Simulation summary

BaPbSi2O6 (space group Fm-3m) / HSE06 / formation energy -2.17 eV per atom
CsCd<sub>4</sub>Sb<sub>3</sub> (cesium cadmium antimonide) (space group #123) / r2SCAN / formation energy -0.30 eV per atom
MgZnP (magnesium zinc phosphide) (space group #164) / r2SCAN / formation energy -0.35 eV per atom
Ba<sub>2</sub>InO<sub>3</sub>F (space group #107) / r2SCAN+rVV10 / formation energy -2.87 eV per atom